{"formula": "a free-standing (111) film of 3 cation layers cut from polar orthorhombic (Pca21) ZrO2", "case": "polar axis c, 1×2 cell, with 1 × (O²⁻ added on the positive face and O²⁻ taken off on the negative face) per 92 Å² cell", "xc": "r2SCAN+rVV10", "remark": "not checked against measurements", "surface energy γ (mean of both faces) [J m-2]": 1.49, "energy with respect to the bulk monoclinic (P21/c) phase [meV per cation]": 745.7, "polymorph energy of the bulk from which the slab was cut, measured from the monoclinic (P21/c) bulk [meV per cation]": 34.8, "energy change relative to the bare film per pair of surface charges added (negative = favorable) [eV]": -0.318, "vacuum-level shift on going from the negatively to the positively polarised face [eV]": 0.12, "IP − IP_bare (each from the bulk valence band edge and averaged over both faces) [eV]": -0.14}
{"formula": "a free-standing (011) film of 8 cation layers cut from polar orthorhombic (Pca21) Hf0.5Zr0.5O2", "case": "polar axis c, Hf and Zr in alternate planes, with 1 × (O replaced by N on the positive face and O replaced by F on the negative face) per 37 Å² cell", "xc": "PBEsol on r2SCAN+rVV10 geometries", "remark": "not checked against measurements", "surface energy γ (mean of both faces, relative to the crystal and free HF and NH3 and H2O at 0 K) [J m-2]": 1.66, "energy relative to the bulk monoclinic (P21/c) phase and free HF and NH3 and H2O at 0 K [meV per cation]": 539.2, "polymorph energy of the bulk from which the slab was cut, measured from the monoclinic (P21/c) bulk [meV per cation]": 55.2, "vacuum-level shift on going from the negatively to the positively polarised face [eV]": -0.19}
{"formula": "m-HfO2 (001) slab in vacuum (P21/c, 6 cation layers)", "case": "with 1 HCl taken up on each face per 26 Å² cell", "xc": "r2SCAN on r2SCAN+rVV10 geometries", "remark": "not checked against measurements", "surface energy γ (mean of both faces, relative to the crystal and free HCl at 0 K) [J m-2]": 0.53, "energy with respect to the bulk monoclinic (P21/c) phase and isolated HCl at 0 K [meV per cation]": 144.4, "E_ads per HCl on the clean slab (negative if exothermic) [eV]": -2.042}